compound	space group	case	method	result
trigonal NbSeS	P3m1	m/n superlattice, m = 2, n = 2	r²SCAN+D3(BJ)	density ρ 5.450 g/cc; mean nearest-neighbour distance 2.535 Å; cell length a 3.416 Å; lattice constant c 12.29 Å; average distance d_avg from S to the 3 nearest atoms 2.482 Å; average distance d_avg from Se to the 3 nearest atoms 2.587 Å
In4AlBP2Bi4	C222	2 + 2 superlattice	r2SCAN	density ρ 6.494 g/cc; mean nearest-neighbour distance 2.569 Å; cell length a 6.150 Å; cell length b 18.89 Å; lattice constant c 12.28 Å; average distance d_avg from Al to the 4 nearest atoms 2.755 Å
monoclinic RbAlAs	C2/m	-	HSE06	density ρ 3.707 g/cc; mean nearest-neighbour distance 2.779 Å; cell length a 10.90 Å; cell length b 4.097 Å; lattice constant c 8.643 Å; interaxial angle β in the conventional cell 119.6 deg
tetragonal VSnO4	P-421m	m/n superlattice, m = 2, n = 2	r2SCAN	density ρ 5.932 g/cc; mean nearest-neighbour distance 1.927 Å; cell length a 4.590 Å; lattice constant c 6.208 Å; average distance d_avg from Sn to the 6 nearest atoms 2.057 Å; average distance d_avg from V to the 6 nearest atoms 1.941 Å
orthorhombic MgSnO3 (magnesium metastannate)	Cmcm	-	r2SCAN	density ρ 5.864 g/cc; mean nearest-neighbour distance 2.062 Å; cell length a 2.997 Å; cell length b 9.774 Å; lattice constant c 7.386 Å; average distance d_avg from Sn to the 6 nearest atoms 2.075 Å
monoclinic LiLa2AuO2TeS	Pm	m/n superlattice, m = 2, n = 2	PBEsol	density ρ 7.256 g/cc; mean nearest-neighbour distance 2.439 Å; cell length a 8.237 Å; cell length b 4.120 Å; lattice constant c 9.082 Å; interaxial angle β in the conventional cell 90.38 deg
orthorhombic ScCo2AlGa	Cmmm	m/n superlattice, m = 1, n = 1	r2SCAN	density ρ 5.766 g/cc; mean nearest-neighbour distance 2.434 Å; cell length a 5.619 Å; cell length b 9.469 Å; lattice constant c 5.619 Å; average distance d_avg from Ga to the 5 nearest atoms 2.314 Å
orthorhombic LuScMn2Ru2Si2Ge2	C222	m/n superlattice, m = 1, n = 1	r2SCAN	density ρ 7.559 g/cc; mean nearest-neighbour distance 2.521 Å; cell length a 5.553 Å; cell length b 10.40 Å; lattice constant c 5.576 Å; average distance d_avg from Si to the 5 nearest atoms 2.388 Å
LiHg2InS4	I-4	-	r2SCAN	density ρ 5.565 g/cc; mean nearest-neighbour distance 2.465 Å; cell length a 5.778 Å; lattice constant c 11.64 Å; average distance d_avg from S to the 4 nearest atoms 2.510 Å
orthorhombic BaMgPb	Pnma	-	r2SCAN	density ρ 6.109 g/cc; mean nearest-neighbour distance 3.239 Å; cell length a 8.639 Å; cell length b 5.138 Å; lattice constant c 9.035 Å; average distance d_avg from Mg to the 4 nearest atoms 3.103 Å
orthorhombic Cu2AuGaSe2S2	Fmm2	m/n superlattice, m = 1, n = 1	r2SCAN	density ρ 6.208 g/cc; mean nearest-neighbour distance 2.323 Å; cell length a 7.780 Å; cell length b 7.830 Å; lattice constant c 10.82 Å; average distance d_avg from Se to the 4 nearest atoms 2.443 Å
Pd4TeS	P-6m2	1 + 1 superlattice	r2SCAN	density ρ 9.090 g/cc; mean nearest-neighbour distance 2.590 Å; cell length a 3.709 Å; lattice constant c 8.973 Å; average distance d_avg from Te to the 6 nearest atoms 2.650 Å; average distance d_avg from S to the 6 nearest atoms 2.530 Å
tetragonal AlGaTe2	P4/nmm	m/n superlattice, m = 2, n = 2	r2SCAN	density ρ 5.819 g/cc; mean nearest-neighbour distance 2.882 Å; cell length a 4.140 Å; lattice constant c 11.72 Å; average distance d_avg from Ga to the 6 nearest atoms 2.946 Å; average distance d_avg from Al to the 6 nearest atoms 2.912 Å
Pb2Si5Ge5	P-1	2 + 2 superlattice	r2SCAN	density ρ 5.276 g/cc; mean nearest-neighbour distance 2.437 Å; cell length a 7.106 Å; cell length b 8.151 Å; lattice constant c 9.977 Å; average distance d_avg from Ge to the 4 nearest atoms 2.507 Å
orthorhombic WPtRhCo	Ama2	m/n superlattice, m = 1, n = 1	r2SCAN	density ρ 16.28 g/cc; mean nearest-neighbour distance 2.605 Å; cell length a 4.373 Å; cell length b 9.316 Å; lattice constant c 5.415 Å; average distance d_avg from Rh to the 12 nearest atoms 2.694 Å
orthorhombic Zr2InGa	Cmmm	-	r2SCAN	density ρ 7.471 g/cc; mean nearest-neighbour distance 3.053 Å; cell length a 6.162 Å; cell length b 8.520 Å; lattice constant c 3.107 Å; average distance d_avg from Ga to the 12 nearest atoms 3.067 Å